PET-OMat-S (machine-learned potential) predicts that a neutral missing In atom (next to 3 N and 1 P) in Al$_{2}$In$_{2}$NP$_{3}$ (No. 156) (32-atom cell, from the pure elements) has a formation energy of 4.41 eV.
r2SCAN+SOC gives a neutral missing Al atom (site 3 of 3) in Al$_{3}$Ga$_{3}$N$_{5}$As (No. 156) (48-atom cell, from the pure elements) (remark: doubtful) a formation energy of -1.42 eV.
DFT-PBEsol gives a neutral missing As atom (site 1 of 8) in ordered In$_{0.25}$Al$_{0.75}$BAs$_{2}$ (No. 8) (48-atom cell, from the pure elements) a formation energy of 0.44 eV.
hybrid DFT (HSE06) gives the neutral C interstitial in Ta$_{2}$Ba$_{3}$O$_{7}$ (No. 139) (24-atom cell, from the pure elements) (remark: doubtful: it includes the strain energy of another functional's geometry) a formation energy of 1.78 eV.
PET-OMAD-S (machine-learned potential) gives neutral Ti on the Ca site in Ir$_{2}$TiCaGe (No. 119) (25-atom cell, from the pure elements) a formation energy of 1.35 eV.
DFT-PBEsol gives neutral Ir on the Al site in Al$_{3}$PtIrMo$_{3}$ (No. 146) (32-atom cell, from the pure elements) a formation energy of 0.31 eV.
optB88-vdW gives the neutral O interstitial in cubic tantalum monocarbide (32-atom cell, C-rich) (remark: doubtful: it includes the strain energy of another functional's geometry) a formation energy of 1.93 eV.
DFT-PBEsol predicts that a neutral Ni vacancy in Fe2Co5Ni (I4/mmm) (32-atom cell, from the pure elements) has a formation energy of 2.20 eV.
hybrid DFT (HSE06) gives a neutral Cs vacancy in CsNa2CuO2 (I4/mmm) (30-atom cell, from the pure elements) (remark: doubtful: it includes the strain energy of another functional's geometry) a formation energy of 1.88 eV.
DFT (r2SCAN) predicts that a neutral missing K atom in KBC$_{4}$N$_{4}$ (No. 88) (40-atom cell, from the pure elements) has a formation energy of 7.62 eV.
DFT (r2SCAN) predicts that a neutral missing Zr atom (site 2 of 3) in Zr$_{8}$NO$_{3}$ (No. 12) (36-atom cell, from the pure elements) has a formation energy of 3.04 eV.
DFT (LDA) predicts that a neutral Se vacancy in Y6Ge3Se2Te (C2/m) (36-atom cell, from the pure elements) (remark: doubtful: it includes the strain energy of another functional's geometry) has a formation energy of 4.75 eV.
DFT (LDA) gives neutral Se on the Rh site in RhNaSe$_{2}$ (No. 166) (28-atom cell, from the pure elements) (remark: doubtful: it includes the strain energy of another functional's geometry) a formation energy of 1.71 eV.
DFT-PBEsol gives a neutral missing Mg atom in SnMgK$_{2}$Te$_{4}$ (No. 121) (32-atom cell, from the pure elements) (remark: doubtful) a formation energy of 3.44 eV.
DFT-PBEsol gives neutral Y on the Sb site (site 2 of 3) in Y$_{6}$AsSb$_{5}$ (No. 12) (36-atom cell, from the pure elements) a formation energy of 4.11 eV.
PET-MAD-S 1.6 (machine-learned potential) predicts that a neutral missing Au atom (site 3 of 7) in Au$_{13}$Pd$_{3}$ (No. 38) (32-atom cell, Pd-rich) has a formation energy of 0.81 eV.